Computed values

| Compound | Symmetry | Case | Method | Remark | Substitution energy [eV] |
|---|---|---|---|---|---|
| beta-molybdenum digermanide | I4/mmm | Cd_Mo defect, 1 out of 9 | r2SCAN+rVV10 | - | 3.4 |
| Fe2NiB2 | P4/mbm | Li substituting for Ni, 1 in 8 | MACE-MPA-0 (machine-learned potential) | - | 0.3 |
| Al4As3Sb | Cm | S_As defect (site 3 of 4), 1 out of 12 | r2SCAN+SOC | doubtful: it includes the strain energy of another functional's geometry | 0.5 |
| Zr2Sn3S5Se5 | P3m1 | I substituting for Se (site 5 of 5), 1 in 15 | DFT-LDA | doubtful: it includes the strain energy of another functional's geometry | -0.3 |
| β-BiI | C2/m | Cl substituting for I (site 2 of 2), 1 in 12 | rev-vdW-DF2 | - | -0.3 |
| Y6ZnGeN8 | P-42m | Si_Ge defect, 1 out of 4 | r2SCAN+D3(BJ) | doubtful: it includes the strain energy of another functional's geometry | -2.0 |
| Ag2Zn3Al2 | C2/m | Ga_Al defect, 1 out of 8 | DFT (PBEsol) | - | 0.0 |
| barium nitride hydride (Ba2NH) | P-3m1 | C_N defect, 1 out of 9 | DFT (PBEsol) | - | 4.0 |
| BaInSnH | P3m1 | Ge_In defect, 1 out of 9 | DFT (r2SCAN) | doubtful | 0.8 |
| Ag2HgGeSSe3 | Cm | Ga_Ge defect, 1 out of 4 | r2SCAN+rVV10+SOC | doubtful: it includes the strain energy of another functional's geometry | -0.5 |
| CoAl2S4 | I41/amd | Hg_Al defect, 1 out of 8 | r2SCAN+rVV10 | not the ground state | 4.1 |
| Ni7Au2 | P-31m | Pt substituting for Ni (next to 6 Au and 6 Ni), 1 in 21 | DFT-LDA | doubtful: it includes the strain energy of another functional's geometry | 0.3 |
| Cs2RbInI4 | P2/m | Mg_In defect, 1 out of 4 | hybrid DFT (HSE06) | - | 0.7 |
| Ti4AlGeC2 | P-6m2 | Si substituting for Ge, 1 in 4 | DFT (PBEsol) | - | 0.1 |
| Y2NbIr4Si3 | P-4m2 | As substituting for Si (5-fold site), 1 in 12 | hybrid DFT (HSE06) | - | 0.8 |
| Fe3CoPtNi3 | P4mm | Li substituting for Ni (next to 4 Fe, 4 Ni and 4 Pt), 1 in 12 | PET-OMat-S (machine-learned potential) | - | -0.1 |
| chalcopyrite zinc germanium arsenide | I-42d | Be_Zn defect, 1 out of 8 | hybrid DFT (HSE06) | doubtful: it includes the strain energy of another functional's geometry | 0.1 |
| inverse perovskite Sc3InN | - | Li_In defect, 1 out of 8 | DFT (PBEsol) | - | 2.4 |
| VCr4Al | F-43m | W_Cr defect, 1 out of 16 | PET-OMat-S (machine-learned potential) | - | 0.9 |
| Ga4P3As | Cmc21 | Ge_As defect, 1 out of 4 | MACE-MPA-0+D3(BJ) (machine-learned potential) | - | 1.0 |
| HfZrTi2S8 | - | Sn_Ti defect in a sheet, 1 out of 6 | hybrid DFT (HSE06) | doubtful: it includes the strain energy of another functional's geometry | 3.5 |
| InGa2AlP4 | I-4 | Cd_Al defect, 1 out of 4 | hybrid DFT (HSE06) | doubtful: it includes the strain energy of another functional's geometry | 2.4 |
| In5Ga3Te2Se6 | P1 | Pb_In defect (site 1 of 5), 1 out of 10 | r2SCAN+rVV10 | doubtful: it includes the strain energy of another functional's geometry | 1.4 |
| LiCu2SbSe4 | I-42m | Pb substituting for Sb, 1 in 4 | BLYP | doubtful: it includes the strain energy of another functional's geometry | -0.2 |